Computed values

scalar-relativistic PBE0 run on neutral Hf atom interacting with a second neutral Hf atom in vacuum, lowest electronic state found, relative to the separate atoms (remark: not checked against measurements; lacks spin-orbit coupling, which matters here) finished: interaction energy (1.1 Å apart) = 154.9 eV, interaction energy (1.2 Å apart) = 95.96 eV, interaction energy (1.3 Å apart) = 60.17 eV, interaction energy (1.4 Å apart) = 37.16 eV, interaction energy (1.5 Å apart) = 22.39 eV, interaction energy (1.6 Å apart) = 13.07 eV
scalar-relativistic PBE0 run on isolated system of one neutral arsenic atom and one neutral krypton atom, lowest electronic state found, relative to the separate atoms (remark: not checked against measurements) finished: interaction energy (0.3 Å apart) = 7699.5 eV, interaction energy (0.35 Å apart) = 5166.4 eV, interaction energy (0.4 Å apart) = 3614.7 eV, interaction energy (0.45 Å apart) = 2576.3 eV, interaction energy (0.5 Å apart) = 1889.6 eV, interaction energy (0.6 Å apart) = 1078.0 eV
scalar-relativistic ωB97M-V run on isolated system of one neutral oxygen atom and one neutral palladium atom, lowest electronic state found, relative to the separate atoms (remark: not checked against measurements) finished: interaction energy (0.2 Å apart) = 6997.8 eV, interaction energy (0.25 Å apart) = 4350.4 eV, interaction energy (0.3 Å apart) = 2833.5 eV, interaction energy (0.35 Å apart) = 1932.8 eV, interaction energy (0.4 Å apart) = 1374.1 eV, interaction energy (0.45 Å apart) = 1005.5 eV
scalar-relativistic MP2 run on isolated system of one neutral manganese atom and one neutral cadmium atom, lowest electronic state found, relative to the separate atoms (remark: not checked against measurements) finished: interaction energy (0.7 Å apart) = 582.8 eV, interaction energy (0.8 Å apart) = 346.4 eV, interaction energy (0.9 Å apart) = 216.8 eV, interaction energy (1 Å apart) = 140.7 eV, interaction energy (1.1 Å apart) = 94.08 eV, interaction energy (1.3 Å apart) = 43.83 eV
scalar-relativistic CCSD(T) run on isolated system of one neutral sulfur atom and one neutral cadmium atom, lowest electronic state found, relative to the separate atoms (remark: not checked against measurements) finished: interaction energy (2 Å apart) = -0.327 eV, interaction energy (2.2 Å apart) = -0.900 eV
scalar-relativistic MP2 run on isolated system of one neutral lithium atom and one neutral nickel atom, lowest electronic state found, relative to the separate atoms (remark: not checked against measurements) finished: interaction energy (0.07 Å apart) = 10358.7 eV, interaction energy (0.1 Å apart) = 6078.1 eV, interaction energy (0.125 Å apart) = 4254.1 eV, interaction energy (0.15 Å apart) = 3117.7 eV, interaction energy (0.2 Å apart) = 1803.3 eV, interaction energy (0.25 Å apart) = 1107.3 eV
scalar-relativistic Hartree-Fock run on isolated system of one neutral phosphorus atom and one neutral scandium atom, lowest electronic state found, relative to the separate atoms (remark: not checked against measurements) finished: interaction energy (1.6 Å apart) = 7.084 eV, interaction energy (1.8 Å apart) = 2.927 eV, interaction energy (2 Å apart) = 0.933 eV
scalar-relativistic ωB97M-V run on an isolated pair of neutral Ge and As atoms, lowest electronic state found, relative to the separate atoms (remark: not checked against measurements) finished: interaction energy (1.2 Å apart) = 43.13 eV, interaction energy (1.3 Å apart) = 26.86 eV, interaction energy (1.4 Å apart) = 16.10 eV, interaction energy (1.5 Å apart) = 8.949 eV, interaction energy (1.6 Å apart) = 4.227 eV, interaction energy (1.8 Å apart) = -0.714 eV